First-principles data

## L12 Pd3Fe, +2.4% biaxial strain in the (001) plane
WC results
computed band gap: 0.0 eV
lab value: unstrained Pd3Fe (Pm-3m): band gap 0 eV (a metal, no gap)

## AuCrTe2 (P-3m1, No. 164)
r²SCAN+rVV10 results
net magnetization: 0.8 μB per atom

## Eu2AlSi6 (C2/m, No. 12)
PBE+U results
unit-cell parameter a: 8.020 Å
unit cell dimension b: 8.643 Å
length of lattice vector c: 10.84 Å
conventional unit cell angle β: 100.9 °

## Ba2LaNbO6 (C2/m)
GW (G0W0 from PBE) results
computed min. direct gap: 4.670 eV

## B1 MgO, +2.4% biaxial strain in the (001) plane
rigid-ion Morse (force field) results
strain-induced change in total energy: 9.999 meV atom⁻¹
average in-plane stress (tensile positive): 6.582 GPa

## Zr3Te2S (R32, No. 155), +1.6% biaxial strain in the (0001) plane
BLYP results
remark: without LO-TO splitting
highest Γ-point phonon frequency: 221 cm-1

## NaNbS3 (R3c, No. 161)
DFT (PBE) results
directionally averaged hole effective mass (harmonic mean): 0.931 m₀

## Hf2SSe3 (P3m1, No. 156), +1% biaxial strain in the (0001) plane
MACE-MPA-0+D3(BJ) (machine-learned potential) results
strain-induced change in total energy: 1.989 meV atom⁻¹
average in-plane stress (tensile positive): 1.333 GPa

## D03-ordered Fe3Al, at 5 GPa
DFT (PBEsol) results
net magnetization: 1.4 μB per atom
lab value: Fe3Al (Fm-3m) at ambient pressure: saturation moment per atom 1.3 μB

## IrCo3 (Cmmm, No. 65), -1.5% biaxial strain in the (001) plane
DFT (PBEsol) results
longest Ir bond length in the first coordination shell: 2.586 Å
out-of-plane strain ε⊥ for the (001) orientation: 0.924 %

## CsCl-type NiAl, at 12 GPa
PBE+D2 results
computed band gap: 0.0 eV
lab value: NiAl (CsCl structure, Pm-3m) at ambient pressure: band gap 0 eV (metallic, no gap)

## In2NCl, two-dimensional (2D) nanosheet
DFT (PBE) results
conduction band minimum below the vacuum level: 4.7 eV